Computed values

Compound; Symmetry; Case; Functional; Remark; Result
a-InGaZnO (In:Ga:Zn = 5:1:3); -; "Zn atom (bonded to 4 O; 2.80 Å from the defect) at an O vacancy holding one H (charge +1; as H on metal; the missing O was bonded to 2 In and 2 Zn; nearest metals In at 1.9 Å, Zn at 2.0 Å, Zn at 2.4 Å, In at 2.6 Å and Ga at 3.5 Å)"; DFT-r2SCAN; "such values missed their lab check; a learned potential made the glass"; "C_Q(⁶⁷Zn) 24.8 MHz; ηQ 0.48"
CuAu-I Ga0.5Al0.5As; -; substitutional gold impurity at the gallium site (AuGa), atomically ordered alloy; DD-RSH-CAM; -; "0–0 transition energy for hole capture starting from charge state -2 1.01 eV; structural relaxation energy after a defect of charge -2 captures a hole 0.13 eV; mean phonon energy Eph for capture of a hole by the -2 charge state 31 meV; lower bound on the Huang–Rhys factor S for hole capture in charge state -2 4.2; classical activation barrier to radiationless hole capture at a centre of charge -2 1.53 eV; Eem (radiative h⁺ capture, initial charge -2) 0.89 eV"
rhombohedral Sb2Te3; R-3m; Re on Sb's site; DFT-HSE06; "a charge may not be stable; this method missed its lab check"; q_min (lowest stable charge state) -1 e
aqueous cleavage of the Si-O bond of Si(OH)2-O in the ring Si(OH)2O(SiH2O)4 (a cluster model of SiO2) by OH⁻ with N(CH3)4⁺; -; associative route in 1 M pre-associated etchant with 3 extra explicit solvent waters; PBE0-D3(BJ)/SMD//B3LYP-D4; this method missed its lab check; "reactant-complex free energy at 25 °C, referenced to the free reactants -36.3 kJ/mol; Gibbs free energy of the first transition state (Si-O bond formation and H transfer) relative to the separated reactants at 25 °C 34.5 kJ/mol; Gibbs free energy of the intermediate (adduct) relative to the separated reactants at 25 °C -5.7 kJ/mol; Gibbs free energy of TS2 (Si–O bond cleavage) relative to the separated reactants at 25 °C 18.6 kJ/mol; ΔG of the product complex vs. separated reactants (25 °C) -36.0 kJ/mol"
amorphous In-Ga oxide (In:Ga = 1:5); -; "O atom (of a hydroxyl; neighbours Ga at 1.87 Å (which has 4 O), Ga at 2.29 Å (5 O); H at 0.969 Å; 0.97 Å from the defect) at interstitial H (charge -1; as a hydroxyl; nearest metals Ga at 2.4 Å, Ga at 2.6 Å, Ga at 2.7 Å, Ga at 2.7 Å and Ga at 2.8 Å)"; DFT-r2SCAN; "such values missed their lab check; a learned potential made the glass; metals trap two of the electrons, and in HSE06 such forms are almost never as stable as charge +1; the sign means little, as η is near 1"; "C_Q(¹⁷O) 6.53 MHz; ηQ 0.93"
bare (110)-oriented GaAs substrate; -; "etch step *AsH2 + *AsH → *As + AsH3(g) (AsH3 forming from AsH2 and a neighbouring AsH; once the site has reacted with 3 HF), 1.35 nm² supercell"; r2SCAN+rVV10; "not checked against measurements; a higher saddle may lie on the way; the initial surface may have a lower form; the reference surface relaxed to a lower form; the saddle covers only a later part of the step"; activation energy 1.66 eV
Hf atom inserted into amorphous NbN; -; inserted into the largest voids, then relaxed, average over sites; DFT-r2SCAN; "not checked against measurements; a learned potential made the glass"; E_sol vs. bulk Hf -1.63 eV
bare monoclinic-phase HfO2 (-111) substrate; -; O atom (bonded to C, and to Hf of the surface) of intact adsorbed acetone, at a coverage of 0.76/nm²; r2SCAN+rVV10; a bond of the surface opens; "oxygen–carbon bond length 1.37 Å; O–Hf bond length to the surface 1.97 Å; height z (z = 0 at the top heavy atom of the adsorbate-free surface) 0.6 Å"
reaction Mo(CH2CHCH2)Cp(CO)2* → Mo(CH2CCH2)Cp(CO)2* + H* on Mo(321) precovered with 6.6 CO per nm²; -; 1.67 nm² surface supercell; RPBE//rev-vdW-DF2; "the barrier may be far too high, as the path may not begin at the reactant's lowest pose; any barrier to entering the layer is left out"; saddle-point energy with respect to the gaseous reactant 0.30 eV
In-Ga-O in the amorphous phase (In:Ga at. ratio 2:1); -; "O atom (bonded to 2 In and 1 Ga; 3.77 Å from the defect) at interstitial H (charge -1; as H on metal; nearest metals In at 1.8 Å, Ga at 2.5 Å, Ga at 2.8 Å, Ga at 2.9 Å and Ga at 3.0 Å)"; HSE06 on r2SCAN geometries; "such values missed their lab check; a learned potential made the glass; usually not the lowest form at this charge; includes a lasting rearrangement of the glass"; C_Q(¹⁷O) 4.20 MHz
beta-silicon nitride; P63/m; substitutional magnesium impurity at the silicon site adjacent to a substitutional phosphorus impurity at the silicon site (MgSi–PSi), charge +1, spin 1, about C1 symmetry, nucleus: Si with 4 N at 1.72 to 1.74 Å, 1.74 Å from the atom with the most spin; DFT-HSE06; the isotropic part lacks core polarization; "eigenvalue of A(²⁹Si) closest to zero 14.7 MHz; ²⁹Si principal hyperfine coupling constant (intermediate in magnitude) 15.2 MHz; ²⁹Si A-tensor eigenvalue of greatest magnitude 15.4 MHz"
intergranular aluminum diffusion along the Σ3(111)[1-10] symmetrical tilt boundary in fcc iridium; -; -; RPBE; the same calculation in r2SCAN missed its lab check; "activation energy Q for diffusion parallel to [1-10], incl. any defect formation 3.40 eV; activation energy Q for diffusion parallel to [11-2], incl. any defect formation 3.40 eV; activation energy in the easiest direction minus the bulk value -0.45 eV; Qgb − Qv + E_seg (minimum over directions, E_seg < 0 for segregation) -0.59 eV"